r2SCAN+rVV10 run on CsCuTe in C2/m finished: electrons per atom (filled shells, Cs 5p) = 6.0, band centre from the valence band top (filled shells, Cs 5p) = -10.03 eV, electrons per atom (filled shells, Cu 3d) = 9.8, band centre from the valence band top (filled shells, Cu 3d) = -2.91 eV, electrons per atom (filled shells, Te 5s) = 1.8, band centre from the valence band top (filled shells, Te 5s) = -11.76 eV
r2SCAN+rVV10 run on La3SbAsN in P21/m finished: electrons per atom (filled shells, La 5d) = 1.8, band centre from the valence band top (filled shells, La 5d) = -2.31 eV, electrons per atom (filled shells, La 4f) = 0.2, band centre from the valence band top (filled shells, La 4f) = -1.56 eV, electrons per atom (filled shells, Sb 5s) = 1.6, band centre from the valence band top (filled shells, Sb 5s) = -8.31 eV
r2SCAN+rVV10 run on K5AuPoO2 in P4/mmm finished: electrons per atom (filled shells, K 3p) = 6.0, band centre from the valence band top (filled shells, K 3p) = -13.82 eV, electrons per atom (filled shells, Au 5d) = 9.4, band centre from the valence band top (filled shells, Au 5d) = -3.54 eV, electrons per atom (filled shells, Po 6p) = 5.2, band centre from the valence band top (filled shells, Po 6p) = -0.98 eV
r2SCAN run on YPd3Zn2 in P6/mmm finished: electrons per atom (filled shells, Y 4d) = 1.9, band centre from the Fermi level (filled shells, Y 4d) = -2.68 eV, electrons per atom (filled shells, Pd 4d) = 9.5, band centre from the Fermi level (filled shells, Pd 4d) = -3.23 eV, electrons per atom (filled shells, Zn 3d) = 10, band centre from the Fermi level (filled shells, Zn 3d) = -7.44 eV
r2SCAN run on BaCaTiO4 in P21/m finished: electrons per atom (filled shells, Ba 5p) = 6.0, band centre from the valence band top (filled shells, Ba 5p) = -10.38 eV, electrons per atom (filled shells, Ti 3d) = 2.2, band centre from the valence band top (filled shells, Ti 3d) = -2.00 eV, electrons per atom (filled shells, O 2p) = 5.1, band centre from the valence band top (filled shells, O 2p) = -1.34 eV
r2SCAN run on Ba3CrO6 in Cmc21 finished: electrons per atom (filled shells, Ba 5p) = 5.9, band centre from the valence band top (filled shells, Ba 5p) = -10.92 eV, electrons per atom (filled shells, Cr 3d) = 3.9, band centre from the valence band top (filled shells, Cr 3d) = -5.67 eV, electrons per atom (filled shells, O 2p) = 5.0, band centre from the valence band top (filled shells, O 2p) = -2.95 eV
r2SCAN run on La4Ru2Pt in Cc finished: electrons per atom (filled shells, La 5d) = 2.1, band centre from the Fermi level (filled shells, La 5d) = -2.13 eV, electrons per atom (filled shells, La 4f) = 0.2, band centre from the Fermi level (filled shells, La 4f) = -1.72 eV, electrons per atom (filled shells, Ru 4d) = 7.4, band centre from the Fermi level (filled shells, Ru 4d) = -1.81 eV
r2SCAN run on CsNa(NO3)2 in C2/c finished: electrons per atom (filled shells, Cs 5p) = 6.0, band centre from the valence band top (filled shells, Cs 5p) = -6.10 eV, electrons per atom (filled shells, N 2p) = 1.8, band centre from the valence band top (filled shells, N 2p) = -7.73 eV, electrons per atom (filled shells, O 2p) = 4.5, band centre from the valence band top (filled shells, O 2p) = -2.97 eV
r2SCAN run on Rb2TlScF6 in R-3 finished: electrons per atom (filled shells, Rb 4p) = 6.0, band centre from the valence band top (filled shells, Rb 4p) = -8.50 eV, electrons per atom (filled shells, Tl 6s) = 1.8, band centre from the valence band top (filled shells, Tl 6s) = -1.88 eV, electrons per atom (filled shells, Tl 6p) = 0.4, band centre from the valence band top (filled shells, Tl 6p) = -3.18 eV
r2SCAN+rVV10 run on C14H20O3 in P-1 finished: electrons per atom (filled shells, C 2p) = 2.8, band centre from the valence band top (filled shells, C 2p) = -4.46 eV, electrons per atom (filled shells, H 1s) = 0.7, band centre from the valence band top (filled shells, H 1s) = -4.75 eV, electrons per atom (filled shells, O 2p) = 4.5, band centre from the valence band top (filled shells, O 2p) = -3.60 eV
r2SCAN+U run on NaVCl3 in C2/c finished: electrons per atom (filled shells, V 3d) = 3.6, band centre from the valence band top (filled shells, V 3d) = -0.83 eV, electrons per atom (filled shells, Cl 3p) = 5.6, band centre from the valence band top (filled shells, Cl 3p) = -3.60 eV
r2SCAN+U run on TlMnPuCl6 in P-31c finished: electrons per atom (filled shells, Pu 5f) = 5.2, band centre from the valence band top (filled shells, Pu 5f) = -0.55 eV, electrons per atom (filled shells, Cl 3p) = 5.5, band centre from the valence band top (filled shells, Cl 3p) = -2.80 eV